When the reaction chd* → cyclo[CH2CHCHCHCHCH]* + H* on Ru(0001) precovered with 2.5 acac per nm² (1.59 nm² cell, acac: acetylacetonate, chd: 1,3-cyclohexadiene) is calculated with harmonic transition-state theory on rev-vdW-DF2 (remark: this method missed its lab check on clean surfaces' barriers; any barrier to entering the layer is left out; may be too fast, as any rise to the separated fragments isn't counted), the log10(sr) at 300 °C, with sr the reactive sticking coefficient without blocking by the layer is 0.0.